Task: estimate the r²SCAN+rVV10 result for Pt(MeCp)Me3 adsorbed on bare InP(110) (molecular adsorption, coverage 0.68 nm⁻²) (remark: partly dissociated, with a bond stretched by over 18%).
Answer: slab deformation energy 0.33 eV, adsorbate distortion energy 1.82 eV, interaction energy of the deformed adsorbate and surface -3.44 eV and ΔEc,nl on adsorption (nonlocal dispersion term) -0.68 eV

Task: estimate the transition-state theory on optB88-vdW//r²SCAN+rVV10 result for the reaction RuCp2 → C10H9Ru* + H* (by C-H scission, with the H going to the surface's N; RuCp2 = bis(cyclopentadienyl)ruthenium) on clean TiN(100) (1.16 nm² periodic slab, gas held at 10 Pa) (remark: r2SCAN+rVV10 missed its lab check on sticking probabilities; the product can fall back, so it assumes a further step that takes 1 s; with estimated vibrations).
Answer: base-10 logarithm of the per-site net rate in s⁻¹ at 150 °C, assuming no competing reactions -11.7, base-10 logarithm of the per-site net rate in s⁻¹ at 250 °C, assuming no competing reactions -11.8, base-10 logarithm of the per-site net rate in s⁻¹ at 350 °C, assuming no competing reactions -11.8 and base-10 logarithm of the per-site net rate in s⁻¹ at 450 °C, assuming no competing reactions -11.8